First-principles data

| Formula | Symmetry | Case | Theory | Remark | Result | observed |
|---|---|---|---|---|---|---|
| the reaction Mo(NH3)(PF3)2* → Mo(NH2)(PF3)2* + H* on Mo/N-terminated β-Mo2N(001) | - | - | rev-vdW-DF2 | this method puts whole depositions too far uphill | reaction energy for separately adsorbed reactants and products -0.66 eV | - |
| reaction Ru(Me-amd)* → Ru(CH3NC(CH2)NCH3)* + H* on Ru(10-11) | - | Me-amd: N,N'-dimethylacetamidinate | optB88-vdW//rev-vdW-DF2 | this method puts whole depositions too far uphill | reaction energy for separately adsorbed reactants and products -0.31 eV | - |
| Ir | Fm-3m | free-standing 1.09 nm thick (110) film, 8 atomic layers, with 9.5 Cl atoms/nm² adsorbed in an ordered layer on the top face | PBEsol on rescaled r²SCAN geometries | this method missed its lab check on elements' work functions | WF (avg. of top and bottom faces) 5.33 eV | - |
| NiAl | Pm-3m | under a constant hydrostatic pressure of 8 GPa | DFT (PBEsol) | - | cell length a 2.824 Å | NiAl (B2, Pm-3m) at ambient pressure: a = 2.881 Å |
| gaseous CuCp(CNMe) | - | name: (cyclopentadienyl)(methyl isocyanide)copper | ωB97M-V//ωB97X-D3(BJ) | - | C 2p character of the orbital vacated on vertical ionization 79 %; Cu 3d character of the orbital vacated on vertical ionization 17 %; RMS radius of the orbital vacated by vertical ionization 1.9 Å | - |
| the reaction SiC* → C* + Si* on Si-terminated Mo3Si(110) | - | - | r²SCAN+rVV10//rev-vdW-DF2 | the same calculation in rev-vdW-DF2 missed its lab check | activation energy (Ea) relative to the adsorbed reactant state 0.95 eV | - |
| bare anatase TiO₂(101) | - | reaction Ti(hfac)2* + Hhfac(g) → Ti(hfac)3* + H* (on O) at a top Ti atom (originally bonded to 5 O), surface area of 1.55 nm² per cell | HSE06-D3(BJ)//r²SCAN+rVV10 | not checked against measurements; a state may be metastable; crowded by its periodic images; the last uptake includes an O atom's return to its site | reaction energy of the ligand's uptake -1.05 eV | - |
| gas-phase reaction TiF3Cl → TiF2Cl + F | - | - | PBE0-D3(BJ) | - | R(Ti-F_LG) in the reactant, LG = leaving group 1.737 Å; Wiberg-Mayer bond order to the leaving group (total) 0.92; relaxed force constant of the cleaved bond, before cleavage 476 N/m; Bader fragment charge of the leaving ligand before dissociation -0.61 e; electronic dissociation energy with fragments kept at their geometries in the reactant 569 kJ/mol | - |
| polar orthorhombic (space group No. 29) Hf₀.₅Zr₀.₅O₂ co-substituted with La (6.25% of cation sites) and Ge (3.12% of cation sites) plus compensating O-site vacancies (1.56% of O sites) | - | cell relaxed to zero stress, single Zr₁₅Hf₁₄La₂GeO₆₃ SQS, all units switched together via the tetragonal structure | r²SCAN+rVV10 | not checked against measurements; includes an atom's hop to another site | ferroelectric switching barrier 34.4 meV per formula unit; relative energy of the reversed state (initial state = 0, dopants not redistributed) -5.6 meV per formula unit; spontaneous polarisation along c, taken as half the switched charge 46.7 μC/cm2 | - |
| single Ru adatom on the Ta_0.75Cu_0.25 top layer of Ta(110) | - | - | r²SCAN+rVV10 | this method missed its lab check on metal adatoms; the added element's arrangement is assumed | Ead, free-atom reference (negative for exothermic adsorption) -6.551 eV | - |
| intermediate in the aqueous cleavage of the Si-O bond of Si(OH)2-O in the ring Si(OH)2O(Si(OH)2O)2 (a cluster model of strained SiO2) by OH⁻ | - | 3 further explicit waters, etchant at 1 mol/L, associative path; at this point: adduct | B3LYP-D4/C-PCM | - | Si(central)–O(leaving) bond length 1.779 Å | - |
| hydroxylated (111) surface of MgO bearing 13.1 bridging OH groups per nm², following replacement of 13.1 of these groups per nm² with chlorine | - | surface area of 0.92 nm² per cell | RPBE//r²SCAN+rVV10 | a rebuilt layer, which a real surface needn't reach | vacuum level shift relative to the unmodified surface, referenced to the electrostatic potential deep in the slab 3.68 eV | - |
| β-Si₃N₄ | - | Cr_{Si}, charge +1, spin 1/2, about Cs symmetry, nucleus: Cr with 4 N at 1.77 to 1.79 Å, part of the defect and with the most spin | DD-PBE0 on HSE06 geometries | not checked against measurements | ⁵³Cr quadrupole coupling constant 19.2 MHz | - |
| Al | No. 225 | pair of substitutional tantalum (replacing aluminum) and interstitial oxygen atoms, 3.49 Å pair in a 108-site cell, 2 host atoms common to both first shells, O–Al coordination number 4 | DFT (r2SCAN) | - | change in relaxation volume upon pair formation 0.9 Å^3; maximum host-atom displacement 0.21 Å; Bader charge on Ta -1.01 e; d_min(Ta-Al) 2.78 Å; Ta off-site displacement 0.07 Å; Bader charge on O -1.86 e | - |
| tetragonal (P4mm) BaTiO₃(001) sandwiched between SrO-terminated SrRuO₃(001) electrodes under short-circuit conditions | - | film: 17 cation layers, termination: TiO₂, biaxial strain: -3%, electrodes: SrRuO₃ (cubic perovskite) strained to the film, model: abrupt single-domain | TASK on r²SCAN+rVV10 geometries | the same calculation in HSE06 missed its lab check; sensitive to spin; carriers spilled into the film in r2SCAN+rVV10, so barriers and fields reflect a pinned band edge, not the interface | n-type SBH (polarization away from the interface) 1.67 eV; n-type Schottky barrier with polarisation pointing towards the interface 0.06 eV; EF − EV at the interface that the polarisation points away from 1.02 eV; hole Schottky barrier height with polarization pointing toward the interface 2.63 eV | - |
| SiH₂OCH(CH₂N(CH₃)₂)(CH₃) on NiSi₂(111) with Si termination | - | - | RPBE//rev-vdW-DF2 | the same calculation in rev-vdW-DF2 missed its lab check | E_form relative to CH₄, NH₃, H₂O, SiH₄ and H₂ gases 5.22 eV | - |